Simulation summary

According to transition-state theory on HSE06-D3(BJ)//r2SCAN+rVV10 with a ωB97M-V cluster correction, the etch step (*Si)3Si• + CHF3(g) → (*Si)3SiF + CHF2(g) (the dangling bond taking F from CHF3) on Si(111) surface with each topmost Si atom bonded to one H atom (simulation box with 1.15 nm² in-plane area) (remark: r2SCAN+rVV10 missed its lab check on barriers; semilocal DFT tends to lower or remove radicals' barriers) has a log10 of the forward rate per vacant site (s⁻¹) from the gas at a reactant partial pressure of 1 Torr and 25 °C of -20.5, a log10 of the forward rate per vacant site (s⁻¹) from the gas at a reactant partial pressure of 1 Torr and 250 °C of -10.4, a log10 of the forward rate per vacant site (s⁻¹) from the gas at a reactant partial pressure of 1 Torr and 600 °C of -4.7 and a base-10 logarithm of the first-order rate constant in s⁻¹ for reaction of the adsorbed reactant at 25 °C of -11.9.

According to transition-state theory on RPBE//r2SCAN+rVV10, the reaction O-Si(nPr)Cl2* + H → O-Si(nPr)Cl* + HCl (ligand's removal by a hydrogen atom; following O-H* + Si(nPr)Cl3 → O-Si(nPr)Cl2* + HCl; the grafted Si is bonded to one O of the surface) on low-cristobalite SiO2(101) with 4.9 single silanol groups per square nanometre (slab model with a 1.63 nm² lateral cell) (remark: not checked against measurements) has a log10 of the rate in s⁻¹ per unoccupied site for gas-phase reactant at 1 Torr crossing the barrier at 100 °C of -2.8, a log10 of the rate in s⁻¹ per unoccupied site for gas-phase reactant at 1 Torr crossing the barrier at 200 °C of -1.0, a log10 of the rate in s⁻¹ per unoccupied site for gas-phase reactant at 1 Torr crossing the barrier at 300 °C of 0.1 and a log10 of the rate in s⁻¹ per unoccupied site for gas-phase reactant at 1 Torr crossing the barrier at 400 °C of 0.9.